{"formula": "cleavage of bromine from surface-bound Al(C2H5)2Br, with Al(C2H5)2 and Br both staying adsorbed, on Al3Ti(110) terminated by aluminum", "xc": "harmonic transition-state theory on RPBE//rev-vdW-DF2", "remark": "only an estimate, as no saddle converged; a reactant or product has no intact minimum", "log₁₀(k_−1/s⁻¹), reverse step, per site with θ = 1 for each reacting adsorbate, T = 300 °C": 10.2}
{"formula": "amorphous InGaZnO4", "case": "O atom (neighbours Zn at 1.91 Å (which has 4 O), Zn at 1.96 Å (5 O), Zn at 1.99 Å (5 O), Zn at 2.07 Å (4 O)), melt-quench model no. 6, without defects", "xc": "LAK ΔSCF on r2SCAN geometries", "remark": "not checked against measurements; a learned potential made the glass", "O 1s chemical shift in binding energy, referenced to the average of all O sites in the defect-free film [eV]": 0.03}